DFT results

## Ce16Cu2Zr3O40 (I4/m)
r²SCAN results
enthalpy of formation: -3.48 eV per atom